- CoSi2 [Fm-3m, No. 225], (Ti(i)–V(Co)) defect complex, in a hole beside the vacant site: r2SCAN meta-GGA (remark: probably only metastable against splitting into two defects) point-defect relaxation volume from a 192-site supercell calculation 9.9 Å³, d_min(defect–Si) 2.46 Å, d(Ti–vac) 2.69 Å, Bader charge on the Ti point-defect atom 1.23 e
- rocksalt MgO, (Sc(Mg)–V(O)) defect complex, in its lowest form at each charge: DD-r2SCAN (remark: the pair may not be bound; not checked against measurements) defect relaxation volume in charge state +2 at E_F = E_VBM 8.4 Å³, relaxation volume (charge state +2, electron reservoir at the CBM) 29.1 Å³
- ordered Hf0.5Zr0.5O2 [Pc, No. 7], (Sc(Hf)–Y(Hf)) defect complex, an ordered alloy, in its lowest form at each charge: r2SCAN meta-GGA (remark: the pair may not be bound; not checked against measurements) defect relaxation volume in charge state -2 at E_F = E_VBM 8.7 Å³, relaxation volume (charge state -2, electron reservoir at the CBM) 4.6 Å³, ∂E^f/∂ε_biax, (001) plane, tensile ε > 0, q = -2, E_F = VBM -131 meV/%, dE_f/dε (uniaxial stress ∥ [100], tensile ε > 0, q = -2, E_F = E_VBM) 9 meV/%
- diamond cubic Si, (Sn(Si)–Te(Si)) defect complex, in its lowest form at each charge: HSE06 hybrid DFT relaxation volume ΔV_rel of the 0 charge state 21.2 Å³, rate of change of formation energy with (001) in-plane biaxial tensile strain at charge 0 -163 meV/%, rate of change of the formation energy with uniaxial-stress tensile strain along [110], q = 0, lowest value over orientations -102 meV/%, rate of change of the formation energy with uniaxial-stress tensile strain along [110], q = 0, highest value over orientations -51 meV/%